Computed values

Task: estimate the RPBE on r2SCAN+rVV10 geometries result for one Mo atom on free-standing monolayer 1T-HfSe2 with two Se vacancies, one in each face and as close as they can be (remark: not checked against measurements; may not be converged; the empty opening is metastable).
Answer: barrier to pass through the sheet from its deepest site 1.17 eV

Task: estimate the r2SCAN+rVV10 on rev-vdW-DF2 geometries result for an ordered monolayer of the alcohol C4H10O (R-OH → RO* + H*, R = butyl, H* on a surface anion) on bare rutile GeO₂(110) (remark: this kind of calculation missed its lab check; sensitive to the slab's thickness; at one density or more, protons moved, so the layer isn't quite the equation's product).
Answer: packing density with the lowest energy per molecule (out of 2.8, 3.74 and 4.2) 2.80 molecules/nm²